Computed values

MoTi$_3$C$_4$ (No. 166), (0001) slab, top layer half a plane of Mo, then C by r2SCAN meta-GGA => E$_{surf}$ 3.51 J/m^2
BaW2TeO9 (P21), (001) surface, ending in Ba over O by r2SCAN meta-GGA => E$_{surf}$ 0.52 J/m^2
Nb$_3$Se$_4$ (No. 176), (11-20) slab, top layer half a plane of Se, then Nb by r2SCAN meta-GGA => E$_{surf}$ 0.78 J/m^2
AlHf$_4$Si$_4$ (No. 12), (010) slab, top layer AlHf4Si4, then AlHf4Si4 by r2SCAN meta-GGA => E$_{surf}$ 2.12 J/m^2
NiZnO$_2$ (No. 166), (10-11) slab, top layer half a plane of Zn, then O by r2SCAN+U => E$_{surf}$ 1.73 J/m^2
W$_2$CuBiO$_8$ (No. 2), (101) slab, top layer O, then O and O by r2SCAN meta-GGA => E$_{surf}$ 0.43 J/m^2
hcp Mg (P63/mmc), (0001) surface, ending in Mg over Mg by r2SCAN meta-GGA => E$_{surf}$ 0.61 J/m^2; vs expt.: Mg (P63/mmc): mean surface energy = 0.79 J/m²
B1 HoS, (110) slab, top layer half a plane of HoS, then HoS by r2SCAN meta-GGA => E$_{surf}$ 1.07 J/m^2
MgAl4O7 (C2/c), (100) surface, ending in O over Al by r2SCAN meta-GGA => E$_{surf}$ 0.91 J/m^2
NbRh (P4/mmm), (101) surface, ending in NbRh over NbRh by r2SCAN meta-GGA => E$_{surf}$ 2.38 J/m^2
cubic Hf3N4 (I-43d), (100) surface, ending in half a plane of Hf over 2 N by r2SCAN meta-GGA => E$_{surf}$ 2.26 J/m^2
HgCs$_3$Br$_5$ (No. 62), (011) slab, top layer Br, then Br and Cs by r2SCAN+rVV10 => E$_{surf}$ 0.24 J/m^2